## rhombohedral NaCrF₆ (R3̄)
r2SCAN+U results
formation energy: -2.5 eV per atom

## trigonal Rb₂PrTe₂Br (P3̄m1)
HSE06 hybrid DFT results
remark: 4f levels left out
computed energy band gap: 2.2 eV

## TaWSe4 (P-3m1)
r2SCAN+D4, from the Fermi surface results
mean free-carrier plasma frequency ωpl: 2.98 eV

## orthorhombic Ti₃BO (Pmn2₁), (010) slab
r2SCAN meta-GGA results
work function Φ: 3.8 eV

## cubic CaLu₂O₄ (Fd3̄m)
r2SCAN+U, scaled to measurement results
r²SCAN+U emission energy Eem of Mn²⁺: 2.69 eV

## tetragonal ScFePt₂ (I4/mmm)
r2SCAN meta-GGA results
formation energy: -0.8 eV per atom

## monoclinic Ti₁₂GeW₂O₃₂ (C2)
G0W0@r2SCAN results
computed G₀W₀ quasiparticle band gap: 2.50 eV

## Cu2NiO4 (C2/m), (100) surface
r2SCAN meta-GGA results
work function Φ: 6.0 eV